DFT results

## cubic Ti3AuN in Pm-3m, (001) plane strained biaxially by +3%
PET-OMat-S (machine-learned potential) results
strain energy per atom: 23.92 meV/atom
average in-plane stress (tensile positive): 8.582 GPa

## cubic Mg3ZnTe4 in P-43m, (111) plane strained biaxially by +4.5%
PET-OMAD-S (machine-learned potential) results
strain energy per atom: 25.85 meV/atom
average in-plane stress (tensile positive): 2.744 GPa

## tetragonal NaLiCuPS4 in I-4, (001) plane strained biaxially by -1.6%
r2SCAN+D3(BJ) results
strain energy per atom: 1.281 meV/atom
average in-plane stress (tensile positive): -0.677 GPa

## orthorhombic LaYO3 in Pnma, (001) plane strained biaxially by +1.2%
PET-OMAD-S (machine-learned potential) results
strain energy per atom: 2.646 meV/atom
average in-plane stress (tensile positive): 2.331 GPa

## cubic InB3N4 in P-43m, (111) plane strained biaxially by +1%
SCAN results
strain energy per atom: 2.084 meV/atom
average in-plane stress (tensile positive): 4.756 GPa

## Ta2TiCo9 in P-3m1, +1.5% biaxial strain in the (0001) plane
EAM (force field) results
strain energy per atom: 6.119 meV/atom
average in-plane stress (tensile positive): 5.091 GPa

## YBiO2I2 in P4mm, +3% biaxial strain in the (001) plane, other dimensions held
rVV10 results
strain energy per atom: 18.81 meV/atom
average in-plane stress (tensile positive): 3.771 GPa

## orthorhombic B3N2P in Imm2, (100) plane strained biaxially by +2.4%
SOGGA11 results
strain energy per atom: 19.14 meV/atom
average in-plane stress (tensile positive): 16.60 GPa

## Zn6S5Te in Cm, +1% uniaxial strain along [010]
PBEsol results
strain energy per atom: 0.563 meV/atom
σ (uniaxial, tension positive): 0.875 GPa

## MgHg3SeTe3 in R3m, +1.6% biaxial strain in the (0001) plane
r2SCAN results
strain energy per atom: 3.860 meV/atom
average in-plane stress (tensile positive): 1.137 GPa

## tetragonal Cu2ZnSnSe4 in I-42m, under uniaxial strain of -2.4% in the [110] direction
PET-OMAD-S (machine-learned potential) results
strain energy per atom: 2.767 meV/atom
σ (uniaxial, tension positive): -1.632 GPa

## rhombohedral GeSbSe3 in R-3, under uniaxial strain of -0.5% in the [1-100] direction
LDA results
strain energy per atom: 0.126 meV/atom
σ (uniaxial, tension positive): -0.293 GPa

## Rb2K3AgO2Te in Pmm2, +3% biaxial strain in the (100) plane, other dimensions held
MACE-MPA-0 (machine-learned potential) results
strain energy per atom: 9.173 meV/atom
average in-plane stress (tensile positive): 1.375 GPa

## monoclinic Ag4AuSn in C2, uniaxial ε_[001] = -3.6%, ε⊥ = 0
BEEF-vdW results
remark: doubtful
strain energy per atom: 10.20 meV/atom

## orthorhombic CaIn2O4 in Cmcm, (100) plane strained biaxially by +0.5%
BLYP results
strain energy per atom: 0.581 meV/atom
average in-plane stress (tensile positive): 1.332 GPa

## rhombohedral YScAl2N4 in R3m, -2.4% (10-10) biaxial strain, out-of-plane dimension fixed
PBEsol results
strain energy per atom: 21.72 meV/atom
average in-plane stress (tensile positive): -14.29 GPa

## monoclinic Cd2HgZnSe4 in Cm, (001) plane strained biaxially by -0.8%
LDA results
strain energy per atom: 0.743 meV/atom
average in-plane stress (tensile positive): -0.562 GPa

## rhombohedral CdZn3Se4 in R3m, (11-20) plane strained biaxially by -2.4%
r2SCAN+D3(BJ) results
strain energy per atom: 9.580 meV/atom
average in-plane stress (tensile positive): -2.683 GPa

## Al2CO in R-3m, +2% biaxial strain in the (11-20) plane
PBEsol results
strain energy per atom: 10.02 meV/atom
average in-plane stress (tensile positive): 7.760 GPa

## monoclinic CuAgGeS2Te in Cm, (010) plane strained biaxially by +3%
PBEsol results
strain energy per atom: 13.82 meV/atom
average in-plane stress (tensile positive): 3.249 GPa

## CsRbLiRhBr6 in P3m1, -1.5% biaxial strain in the (11-20) plane
r2SCAN results
strain energy per atom: 1.314 meV/atom
average in-plane stress (tensile positive): -0.466 GPa

## hexagonal RbBrF2 in P63/mmc, (0001) plane strained biaxially by +2%
LDA results
strain energy per atom: 1.097 meV/atom
average in-plane stress (tensile positive): 0.361 GPa

## NaCuHgSnSe4 in I-4, +2.4% biaxial strain in the (110) plane, other dimensions held
r2SCAN results
strain energy per atom: 9.616 meV/atom
average in-plane stress (tensile positive): 2.216 GPa

## wurtzite ZnO in P63mc, +2.4% biaxial strain in the (10-10) plane
HSE06 results
remark: doubtful
strain energy per atom: 8.736 meV/atom

## rhombohedral B4N2PAs in R3m, under uniaxial strain of -0.5% in the [0001] direction
r2SCAN results
strain energy per atom: 0.418 meV/atom
σ (uniaxial, tension positive): -2.915 GPa

## orthorhombic Cs2Pd2PtSe4 in Fmmm, (010) plane strained biaxially by -1.5%
r2SCAN+D3(BJ) results
strain energy per atom: 1.553 meV/atom
average in-plane stress (tensile positive): -0.594 GPa

## rhombohedral In2Al5P3As4 in R3m, uniaxial ε_[0001] = -4.5%, ε⊥ = 0
GFN1-xTB (tight binding) results
strain energy per atom: 17.22 meV/atom
σ (uniaxial, tension positive): -5.414 GPa

## orthorhombic SiO2 in C2221, [100], [010] shear strain component = +3.6%
PBEsol results
strain energy per atom: 1.193 meV/atom
shear stress σs: 0.792 GPa

## wurtzite BeTe in P63mc, +2.4% biaxial strain in the (0001) plane
PET-MAD-S 1.6 (machine-learned potential) results
strain energy per atom: 10.29 meV/atom
average in-plane stress (tensile positive): 2.899 GPa

## tetragonal Cs5AgCl4 in I4/mmm, under uniaxial strain of +0.8% in the [001] direction
PET-MAD-S 1.6 (machine-learned potential) results
strain energy per atom: 0.261 meV/atom
σ (uniaxial, tension positive): 0.226 GPa

## CsH2I in Pmmn, +0.8% biaxial strain in the (001) plane
WC results
strain energy per atom: 0.175 meV/atom
average in-plane stress (tensile positive): 0.122 GPa

## orthorhombic InGaO3 in Cmc21, under uniaxial strain of +0.75% in the [100] direction
r2SCAN+D3(BJ) results
strain energy per atom: 0.421 meV/atom
σ (uniaxial, tension positive): 1.461 GPa